Simulation summary

* bare ruthenium(0001), bis(cyclopentadienyl)cobalt adsorbed on a full inhibitor layer of aniline (bound by aniline → C6H6N* + ½ H2; 1.9 per nm²), simulation cell cross-section 1.57 nm²: transition-state theory on rev-vdW-DF2//r2SCAN+rVV10 (remark: not checked against measurements; with estimated vibrations) Arrhenius activation energy for molecular desorption (250 °C) 0.85 eV, log10 of the molecular desorption rate constant in s⁻¹ at 150 °C 6.3, log10 of the molecular desorption rate constant in s⁻¹ at 250 °C 8.3, log10 of the molecular desorption rate constant in s⁻¹ at 350 °C 9.6
* a-SiO2 slab with 4.1 surface OH per nm², reaction O-H* + GaCl3 → O-GaCl2* + HCl at a full inhibitor layer of (dimethylamino)trimethylsilane (bound by SiMe3(NMe2) + H* → SiC3H9* + C2H7N; 2.8 per nm²), 1.45 nm² supercell, gas pressure 10 Pa: transition-state theory on HSE06-D3(BJ)//r2SCAN+rVV10 (remark: not checked against measurements; includes a rearrangement of the surface; one patch of a glass that a learned potential made; the slab has a lower form; with estimated vibrations) lg(r_net / s⁻¹) per site, competing pathways excluded, T = 150 °C -3.6, lg(r_net / s⁻¹) per site, competing pathways excluded, T = 250 °C -3.1, lg(r_net / s⁻¹) per site, competing pathways excluded, T = 350 °C -2.7
* bare tungsten(110), reaction C11H26NSi* + H2O → C11H27NSi + OH* at a full inhibitor layer of (dimethylamino)dimethyl(octyl)silane (bound by SiMe2(nOct)(NMe2) → SiC11H26N* + CH3*; 1.3 per nm²), simulation cell cross-section 1.48 nm²: rev-vdW-DF2//r2SCAN+rVV10 (remark: r2SCAN+rVV10 missed its lab check on layers' densities and losses) E(separated products) − E(separated reactants) 1.59 eV, net reaction energy with reactants and products at infinite separation and the surface annealed 1.51 eV
* pristine amorphous HfO2, bis(ethylbenzene)molybdenum adsorbed, 1.19 nm² supercell, gas pressure 10 Pa: transition-state theory on rev-vdW-DF2//r2SCAN+rVV10 (remark: this method missed its lab check on desorption; crowded by its periodic images; one patch of a glass that a learned potential made) lg θeq for molecular adsorption at 250 °C, with no reactions considered -3.3
* a-Al2O3 slab with 7.2 surface OH per nm², reaction O-[C3H9Si]* + WF6 → O-WF5* + [C3H9Si]F at a full inhibitor layer of (dimethylamino)trimethylsilane (bound by SiMe3(NMe2) + H* → SiC3H9* + C2H7N; 2.7 per nm²), simulation cell cross-section 1.11 nm²: HSE06-D3(BJ)//r2SCAN+rVV10 (remark: not checked against measurements; one patch of a glass that a learned potential made; the slab has a lower form) energy of the transition state with respect to the separated reactants 0.67 eV, activation barrier relative to the adsorbed state 1.12 eV, final-state energy with products adsorbed, relative to reactants at infinite separation -1.85 eV, E(separated products) − E(separated reactants) -1.07 eV
* amorphous Ta2O5 with 4.7 OH per nm² on which Ru(chd)(CO)3 has adsorbed as Ru(chd)(CO)2* with release of CO, reaction Ru(chd)(CO)2* + H2 → RuH(CO)2(chd·H)* (and then RuC8H10O2 leaves to the gas), 1.27 nm² supercell, gas pressure 10 Pa: transition-state theory on optB88-vdW//r2SCAN+rVV10 (remark: not checked against measurements; a higher saddle may lie on the way; a lower path may exist; one patch of a glass that a learned potential made; the precursor's own reaction is doubtful; the saddle may be that of another motion; the slab has a lower form) log10 of the rate constant from the adsorbed state in s⁻¹ at 250 °C 3.6
* bare copper(110), reaction Hf(NMe2)4 → Hf(NMe2)3* + NMe2* (Hf(NMe2)4 = tetrakis(dimethylamido)hafnium) at a full inhibitor layer of aniline (bound by aniline → C6H6N* + ½ H2; 3.7 per nm²), 1.08 nm² supercell, gas pressure 10 Pa: transition-state theory on rev-vdW-DF2//r2SCAN+rVV10 (remark: not checked against measurements; an unconfirmed saddle; the product can fall back, so it assumes a further step that takes 1 s; with estimated vibrations) lg(r_net / s⁻¹) per site, competing pathways excluded, T = 150 °C -29.7, lg(r_net / s⁻¹) per site, competing pathways excluded, T = 250 °C -27.0, lg(r_net / s⁻¹) per site, competing pathways excluded, T = 350 °C -25.6
* 2×1 reconstruction of the Si0.5Ge0.5 (100) surface terminated with one hydrogen per dimerized atom, reaction Ge-H* + Si3H8 → Ge-SiH(SiH3)2* + H2, simulation cell cross-section 1.22 nm²: rev-vdW-DF2//r2SCAN+rVV10 (remark: not checked against measurements; one random arrangement of the alloy) final-state energy with products adsorbed, relative to reactants at infinite separation -0.72 eV, E(separated products) − E(separated reactants) -0.66 eV, reaction energy for desorption of the gaseous product 0.06 eV
* amorphous RuO2 film on Ru(0001) bearing 3.8 OH/nm² (model of the native oxide on Ru), bis(ethylcyclopentadienyl)ruthenium adsorbed on a full inhibitor layer of bis(dimethylamino)dimethylsilane (bound by SiMe2(NMe2)2 + H* → SiC4H12N* + C2H7N; 1.9 per nm²), less one molecule per cell,, 1.57 nm² supercell, gas pressure 10 Pa: transition-state theory on rev-vdW-DF2//r2SCAN+rVV10 (remark: not checked against measurements; its electronic state is in doubt; one patch of a glass that a learned potential made; with estimated vibrations) lg θeq for molecular adsorption at 250 °C, with no reactions considered -7.1
* bare C54 TiSi2(001) surface, H2 adsorbed on a full inhibitor layer of pyridine (bound by pyridine → C5H4N* + H*; 3.8 per nm²), simulation cell cross-section 1.57 nm²: RPBE//r2SCAN+rVV10 (remark: r2SCAN+rVV10 missed its lab check on layers' densities and losses; the slab has a lower form) ΔE_ads for the molecularly adsorbed state (negative = stable) 0.07 eV
* bare TiN(100) slab, H2 adsorbed on a full inhibitor layer of octylphosphonic acid (bound by OctPO3H2 → PC8H18O3* + ½ H2; 5.0 per nm²), 1.78 nm² supercell, gas pressure 10 Pa: transition-state theory on rev-vdW-DF2//r2SCAN+rVV10 (remark: r2SCAN+rVV10 missed its lab check on layers' densities and losses) lg θeq for molecular adsorption at 250 °C, with no reactions considered -10.0
* amorphous Si3N4, surface groups: 4.3 NH2/nm² + 4.3 NH/nm², reaction [C2H4S2]H* + Hf(NMe2)4 → [C2H4S2]Hf(NMe2)3* + HNMe2 (Hf(NMe2)4 = tetrakis(dimethylamido)hafnium) at a full inhibitor layer of 1,2-ethanedithiol (bound by ethanedithiol + NH2* → C2H5S2* + NH3; 3.4 per nm²), simulation cell cross-section 1.16 nm²: r2SCAN+rVV10 (remark: one patch of a glass that a learned potential made; the reference layer relaxed to a lower form; the slab has a lower form) Bader net atomic charge of the reacting S at the saddle point -0.33 e, Bader net atomic charge of the reacting H at the saddle point 0.22 e, Bader net atomic charge of the reacting Hf at the saddle point 2.41 e, Bader net atomic charge of the reacting N at the saddle point -1.24 e
* amorphous MoO3 with 4.1 OH/nm² (model of the native oxide on Mo), reaction [C5H4N]H* + Hf(NMe2)4 → [C5H4N]Hf(NMe2)3* + HNMe2 (Hf(NMe2)4 = tetrakis(dimethylamido)hafnium) at a full inhibitor layer of pyridine (bound by pyridine → C5H4N* + H*; 2.0 per nm²), 1.46 nm² supercell, gas pressure 10 Pa: transition-state theory on optB88-vdW//r2SCAN+rVV10 (remark: not checked against measurements; from a constrained structure, not a true saddle; its electronic state is in doubt; one patch of a glass that a learned potential made; with estimated vibrations) log10 of the rate constant from the adsorbed state in s⁻¹ at 250 °C 10.0
* hydroxyl-covered wurtzite ZnO(0001) (bridging OH coverage 5.6 nm⁻²), reaction O-H* + HfCp(NMe2)3 → O-Hf(C5H5)(NMe2)2* + HNMe2 (HfCp(NMe2)3 = (cyclopentadienyl)tris(dimethylamido)hafnium), 1.08 nm² supercell, gas pressure 10 Pa: transition-state theory on optB88-vdW//r2SCAN+rVV10 (remark: r2SCAN+rVV10 missed its lab check on sticking probabilities; a lower path may exist; a lower, reacted state exists; other bonds change too; the polar slab has an unscreened field) decadic logarithm of the reverse reaction rate constant, k in s⁻¹, at 250 °C 8.3, log10 of the reactive sticking coefficient at 250 °C 0.0
* amorphous WO3 with 4.1 OH per nm² (a model of tungsten's native oxide), carrying the product of Ru(PhEt)(Et-chd) → Ru(PhEt)* + Et-chd, H2 adsorbed, 1.46 nm² cell: transition-state theory on optB88-vdW//r2SCAN+rVV10 (remark: not checked against measurements; its electronic state is in doubt; one patch of a glass that a learned potential made; the precursor's own reaction is doubtful) log10 of the molecular desorption rate constant in s⁻¹ at 150 °C 12.6, log10 of the molecular desorption rate constant in s⁻¹ at 250 °C 12.7, log10 of the molecular desorption rate constant in s⁻¹ at 350 °C 12.8, log10 of the molecular desorption rate constant in s⁻¹ at 450 °C 12.8
* Co(0001), with a full layer of H in fcc hollows, MoF6 adsorbed, 0.84 nm² cell: rev-vdW-DF2//r2SCAN+rVV10 (remark: not checked against measurements; crowded by its periodic images; the adsorbed molecule is an ion) ΔE_ads for the molecularly adsorbed state (negative = stable) -0.49 eV